DFT results

compound, system, functional, remark, result
bare TiN(100), "reaction C5H13O2Si* + H2 → C5H14O2Si + H* at a full inhibitor layer of trimethoxy(propyl)silane (bound by Si(nPr)(OMe)3 → SiC5H13O2* + CH3O*; 1.7 per nm²), 1.78 nm² cell, gas at 10 Pa", transition-state theory on r²SCAN+rVV10, this method missed its lab check on layers' densities and losses; a higher saddle may lie on the way, log10 of the reaction probability at 250 °C -17.1
amorphous Si3N4 with 4.3×10¹⁴ cm⁻² NH2 and 4.3×10¹⁴ cm⁻² NH, "reaction Mo(C6H6)2 → Mo(C6H6)* + C6H6 at a full inhibitor layer of acetic acid (bound by AcOH + NH2* → C2H3O2* + NH3; 4.3 per nm²), 1.16 nm² cell, gas at 10 Pa", transition-state theory on optB88-vdW//r²SCAN+rVV10, "not checked against measurements; a structure isn't fully relaxed; from a constrained structure, not a true saddle; its edge-sharing tetrahedra may be unusually reactive; one patch of a glass that a learned potential made; the slab has a lower form; the true top may be higher; with estimated vibrations", log10 of the reaction probability at 250 °C -11.4
OH-terminated amorphous SiO2 (4.1 OH nm⁻²), "reaction O-H* + Hf(NMe2)4 → O-Hf(NMe2)3* + HNMe2 (Hf(NMe2)4 = tetrakis(dimethylamido)hafnium) at a full inhibitor layer of tris(dimethylamino)(methyl)silane (bound by SiMe(NMe2)3 + H* → SiC5H15N2* + C2H7N; 1.4 per nm²), less one molecule per cell,, 1.45 nm² cell, gas at 10 Pa", transition-state theory on HSE06-D3(BJ)//r²SCAN+rVV10, not checked against measurements; an upper limit; one patch of a glass that a learned potential made; the slab has a lower form; with estimated vibrations, log10 of the reaction probability at 250 °C 0.0
gas-phase reaction MoCl5 + cyclo[OSiH2OSiH2OSiH2] → Mo(OSiH2OSiH2OSiH2Cl)Cl4, second reactant: a molecular model of a siloxane ring of three Si; surface modeled: silica, transition-state theory with Eckart tunneling on ωB97M-V//ωB97X-D3(BJ), not checked against measurements, "log10 per-collision reaction probability (HPL, 100 °C) -13.1; log10 per-collision reaction probability (HPL, 200 °C) -11.6; log10 per-collision reaction probability (HPL, 300 °C) -10.6; log10 per-collision reaction probability (HPL, 400 °C) -9.9"
clean Mo(110), "reaction C6H17N2Si* + H2O → SiMe2(NMe2)2 + OH* at a full inhibitor layer of bis(dimethylamino)dimethylsilane (bound by SiMe2(NMe2)2 → SiC6H17N2* + ½ H2; 2.0 per nm²), 1.54 nm² cell, gas at 10 Pa", transition-state theory on rev-vdW-DF2//r²SCAN+rVV10, r2SCAN+rVV10 missed its lab check on layers' densities and losses, log10 of the reaction probability at 250 °C -7.2
clean Ru(0001), "reaction CoCp(CO)2 → Co(C5H5)(CO)* + CO* (CoCp(CO)2 = dicarbonyl(cyclopentadienyl)cobalt) at a full inhibitor layer of (dimethylamino)trimethylsilane (bound by SiMe3(NMe2) → SiC5H14N* + ½ H2; 1.9 per nm²), less one molecule per cell,, 1.57 nm² cell, gas at 10 Pa", transition-state theory on optB88-vdW//r²SCAN+rVV10, not checked against measurements; with estimated vibrations, log10 of the reaction probability at 250 °C 0.0
gas-phase protolysis Cu(iPr-amd) + N2H4 → Cu(NH2NH) + HiPr-amd, "HiPr-amd: N,N'-diisopropylacetamidine, iPr-amd: N,N'-diisopropylacetamidinate", transition-state theory with Eckart tunneling on ωB97M-V//ωB97X-D3(BJ), "this method missed its lab check on rates; in ωB97M-V at 300 °C it's limited by the products' separation, so only an upper bound; overstated, as the saddle lies below the reactants; the pair may be trapped as a complex", "log10 per-collision reaction probability (HPL, 100 °C) -9.8; log10 per-collision reaction probability (HPL, 200 °C) -7.5; log10 per-collision reaction probability (HPL, 300 °C) -6.0; log10 per-collision reaction probability (HPL, 400 °C) -4.9"